DFT results

1. BeZnTe₂ (space group I-42d), temperature: 300: r²SCAN+rVV10 lattice thermal conductivity κ_L in the c direction at 300 K from the phonon BTE with the r2SCAN functional 15.91 W/(m K)
2. SnIn₄S₄(210) (space group Pa-3): DFT (r2SCAN) surface energy σ 0.60 J m-2
3. Bi₃SrBa₄O₁₂(100) (space group Im-3m): DFT (r2SCAN) surface energy σ 0.68 J m-2
4. TiGeO₄ (space group I4₁md), temperature: 300: DFT (r2SCAN) lattice thermal conductivity κ_L in the c direction at 300 K from the phonon BTE with the r2SCAN functional 7.16 W/(m K)
5. BaH₂O(210) (space group P4/nmm): DFT (r2SCAN) surface energy σ 0.44 J m-2
6. Ir₂Sr₃O₇ (space group P2/c): DFT (r2SCAN) magnetic moment per atom 0.00 μ_B/atom
7. Ga₂BaB₂O₇(111) (space group Cmcm): DFT (r2SCAN) surface energy σ 1.06 J m-2
8. H₆O₂TiF₆ (space group P321): HSE06 with spin-orbit coupling CBM spin splitting (HSE06) 9 meV, HSE06 band gap including spin-orbit coupling 7.08 eV, VBM spin splitting (HSE06) 0.000 meV, linear-in-k spin-splitting parameter of the valence band edge from HSE06 0.03 eV Å, coefficient of the k-linear term in the conduction-band-edge spin splitting calculated with HSE06 0.04 eV Å, HSE06 lowest direct band gap minus fundamental band gap, both including spin–orbit coupling 0.02 eV
9. GaBeCuSe₃ (space group I-42d): r²SCAN+rVV10 magnetic moment per atom 0.00 μ_B/atom
10. Rb₂U₃O₁₄Te₂ (space group P-1): r²SCAN+rVV10 volumetric mass density 6.21 g/cm³, E_hull (compound itself excluded from the hull) -7 meV atom⁻¹, E_coh per atom 5.66 eV atom⁻¹
11. AlKSb₄ (space group Pnma): strained cells' levels (r²SCAN, without spin-orbit coupling) electron DP constant 3.9 eV
12. ScHf3N (space group Pmn21): r²SCAN, intrinsic part, bands filled at 300 K r2SCAN spin Hall conductivity with spin polarization parallel to the spin current 120 ħ/e S/cm, intrinsic spin Hall conductivity calculated with r²SCAN -9 ħ/e S/cm
13. NiNaIO₆ (space group P312): Boltzmann equation in r²SCAN coherence fraction κ_C/(κ_P + κ_C) at 300 K from r2SCAN BTE calculations 1.26 %, ratio of maximum to minimum directional lattice thermal conductivity at 300 K from the Boltzmann transport equation with the r2SCAN functional 11.73, minimum over directions of the lattice thermal conductivity κ_l at 300 K from r2SCAN Boltzmann transport 1.60 W/(m K), mean relative phonon linewidth at 300 K (BTE, r2SCAN) 1.05 %, mean κ_lat at T = 300 K obtained by solving the phonon Boltzmann equation with r2SCAN force constants 13.05 W/(m K), average lattice thermal conductivity at 300 K for a grain size of 20 nm (r2SCAN) 4.72 W/(m K)
14. CaPb2RuO6 (space group P21/c), gap: HSE06, wavelength: 365, period: 100, width: 30, height: 150: r²SCAN, with independent particles n_film(365 nm) 2.13, extinction coefficient k of the film at 365 nm 0.84
15. Zn₂CdTe₃ (space group Cc): r²SCAN+rVV10 heat of formation -0.52 eV atom⁻¹
16. Ca11(CN2)2N6 (space group P42/mnm): DFT (r2SCAN) magnetic moment per atom 0.00 μ_B/atom
17. CrV₆Si (space group Pm-3): DFT (r2SCAN) bulk modulus 186 GPa
18. copper vanadium selenide (Cu₃VSe₄) (space group P-43m), (100) surface plane: r²SCAN+rVV10 (remark: may be polar) surface energy σ 0.76 J m-2
19. MgHf2N3 (space group Pnma): DFT (r2SCAN) magnetic moment per atom 0.00 μ_B/atom
20. Sc₃CBi (space group Pm-3m): DFT (r2SCAN) bulk modulus 99 GPa
21. ZnHg₂S₃ (space group Cmc2₁): hybrid DFT (HSE06) magnetic moment per atom 0.00 μ_B/atom
22. Ga₁₀CdO₁₆(11-20) (space group R3m): DFT (r2SCAN) surface energy σ 1.44 J m-2
23. Ba2SrB18 (space group P4/mmm): DFT (r2SCAN) magnetic moment per atom 0.00 μ_B/atom
24. Rh₃Se₈ (space group R-3): DFT (r2SCAN) bulk modulus 87 GPa